Computed values

Sc$_{3}$Au$_{2}$Zn$_{2}$Ge$_{2}$ (scandium gold zinc germanide) in Cm, no. 8
functional: vdW-DF3-opt2
volume: 18 Å³ per atom

KSc2NbO6 in R3
functional: r²SCAN
lattice constant a: 5.492 Å
lattice constant c: 14.79 Å
density: 4.100 g/cm³
mean distance to the nearest neighbour: 2.055 Å

AgCoRhF6 in P312
functional: r²SCAN
largest spin moment on one atom: 2.754 μB
median energy of the optical transitions: 7.325 eV

In$_{6}$Se$_{5}$ (indium selenide) in C2/m, no. 12
functional: r²SCAN
volume: 26 Å³ per atom